Calculated properties

Fe5Ni6Ga intermetallic (space group C2/m, #12)
functional: PBEsol+DMFT
largest lasting moment of a d shell in the paramagnet: 2.318 μB
largest instantaneous moment of a d shell: 2.603 μB